First-principles data

orthorhombic Ge2NBr in Pmn21, orthorhombic | rev-vdW-DF2 (remark: doubtful) | hole mass (harmonic mean over directions) 0.830 m_e
hexagonal Ca2PBr in P-6m2, hexagonal | revTPSS | hole mass (harmonic mean over directions) 0.936 m_e
tetragonal Ba3ZrHf2O9 in P4/mmm, tetragonal, -1.5% [001] uniaxial strain | revPBE (remark: doubtful) | hole mass (harmonic mean over directions) 1.171 m_e
Bi4Te3Se3, 2D sheet, under an in-plane biaxial strain of +1.5% | RPBE | hole mass (harmonic mean over directions) 1.107 m_e
cubic BaTiO3 in Pm-3m | PBE (remark: doubtful) | hole mass (harmonic mean over directions) 1.169 m_e
tetragonal NaLaHfSnO6 in I-4, tetragonal, +1.6% [110] uniaxial strain | PBEsol | hole mass (harmonic mean over directions) 1.728 m_e | energy relative to the unstrained cell 2.258 meV/atom | uniaxial stress, positive in tension 3.650 GPa
triclinic Ga2Ge4O11 in P-1, triclinic | r²SCAN+rVV10 (remark: doubtful) | hole mass (harmonic mean over directions) 4.081 m_e
cubic tritin tetranitride in I-43d, cubic | PBE+D3 (remark: doubtful: the gap is so narrow that the bands may be inverted) | hole mass (harmonic mean over directions) 1.970 m_e
orthorhombic ditantalum pentoxide in Cmmm, orthorhombic | PBE+rVV10L | hole mass (harmonic mean over directions) 2.156 m_e
β-trisilicon tetranitride | PBE+D3 | hole mass (harmonic mean over directions) 1.029 m_e
orthorhombic BaMgTe2O7 in Ama2, orthorhombic, -3% [100] uniaxial strain | r²SCAN (remark: doubtful) | hole mass (harmonic mean over directions) 1.517 m_e
orthorhombic potassium metatantalate in Pnma, orthorhombic | PBEsol | hole mass (harmonic mean over directions) 1.533 m_e
fluorite calcium difluoride, biaxially strained by +1% in the (001) plane, cell otherwise fixed | PBE | hole mass (harmonic mean over directions) 2.059 m_e | energy relative to the unstrained cell 1.298 meV/atom | mean in-plane stress, positive in tension 1.856 GPa
cubic caesium tin bromide in Pm-3m, cubic | r²SCAN | hole mass (harmonic mean over directions) 0.064 m_e
wurtzite MgTe in P63mc, -0.75% biaxial strain in the (0001) plane | PBE | hole mass (harmonic mean over directions) 0.492 m_e | energy relative to the unstrained cell 0.789 meV/atom | mean in-plane stress, positive in tension -0.469 GPa
half-Heusler TiNiSi | r²SCAN | hole mass (harmonic mean over directions) 1.025 m_e
monoclinic In2Al3NP4 in Cm, monoclinic, (010) plane strained biaxially by -2% | PBEsol | hole mass (harmonic mean over directions) 0.440 m_e | energy relative to the unstrained cell 9.190 meV/atom | mean in-plane stress, positive in tension -3.685 GPa
monoclinic Y2GaAlN4 in Cm, monoclinic | PBEsol | hole mass (harmonic mean over directions) 3.212 m_e
hexagonal chromium disilicide | rSCAN | hole mass (harmonic mean over directions) 1.142 m_e; vs lab value: hole mass 3.2 m_e (C40, density-of-states)
monoclinic SnWO5 in Cm, monoclinic, biaxially strained by +1.5% in the (001) plane, cell otherwise fixed | r²SCAN (remark: doubtful) | hole mass (harmonic mean over directions) 5.791 m_e
orthorhombic AlB7N8 in Fmm2, orthorhombic | PBE+D3(BJ) (remark: doubtful) | hole mass (harmonic mean over directions) 1.298 m_e
Hf3ZrS8 in Pmm2 | PBEsol | hole mass (harmonic mean over directions) 0.348 m_e
trigonal diindium trioxide in P-3m1, trigonal | PBE (remark: doubtful) | hole mass (harmonic mean over directions) 0.255 m_e
monoclinic HfSnGeSi3N8 in Pm, monoclinic, at a pressure of 1.5 GPa | WC (remark: doubtful) | hole mass (harmonic mean over directions) 1.526 m_e